{"formula": "lithium niobate-type ZnGeO3", "case": "electrons", "xc": "HSE06 with spin–orbit coupling", "absolute Seebeck coefficient S(T = 900 K) at doping level N = 1e+18 cm⁻³ [uV/K]": -469, "absolute Seebeck coefficient S(T = 900 K) at doping level N = 1e+19 cm⁻³ [uV/K]": -275, "absolute Seebeck coefficient S(T = 900 K) at doping level N = 1e+20 cm⁻³ [uV/K]": -108}
{"formula": "orthorhombic K2AgNbS4", "sg": "Fddd", "xc": "r²SCAN+rVV10", "remark": "has imaginary modes; without LO-TO splitting", "highest-frequency Γ mode without LO–TO splitting [cm-1]": 449}
{"formula": "trigonal Ge2Sb2Te5", "xc": "r²SCAN+rVV10", "% change in a per 1% change in cell volume": 0.15, "Δc/c (%) per 1% ΔV/V": 0.70}
{"formula": "orthorhombic Ca2ZnAsP", "sg": "Cmc2_1", "case": "temperature: 300 K", "xc": "r2SCAN meta-GGA", "v_median of heat carriers along the axis of smallest κ [km s⁻¹]": 2.1, "median phonon lifetime (heat-carrying modes, minimum-κ direction) [ps]": 9.0}
{"formula": "tetragonal Mg2CrF6", "sg": "P4_2/mnm", "xc": "r²SCAN+U", "remark": "has imaginary modes; without LO-TO splitting", "highest-frequency Γ mode without LO–TO splitting [cm-1]": 553}
{"formula": "orthorhombic ScNiGe", "sg": "Pnma", "xc": "r2SCAN meta-GGA", "pressure shift rate of the highest-frequency vibrational mode [cm-1/GPa]": 4.0, "mode gamma of the highest-energy phonon": 1.80, "minimum phonon Gruneisen parameter with a low-frequency cutoff of 50 cm-1": 0.6, "bulk modulus (K) [GPa]": 132}
{"formula": "orthorhombic ZnPd2PtO6", "sg": "Cmmm", "case": "temperature: 300 K", "xc": "r2SCAN meta-GGA", "Λ_median of heat-carrying phonons [nm]": 79, "median group velocity of heat-carrying phonons [km s⁻¹]": 3.0, "median heat-carrier lifetime [ps]": 24}
{"formula": "tetragonal NiRhTaO6", "sg": "P4_2nm", "xc": "r²SCAN+U", "energy above the convex hull [meV atom⁻¹]": 77, "volumetric mass density [g/cc]": 7.50, "energy of formation including the spin-orbit interaction [eV atom⁻¹]": -1.810}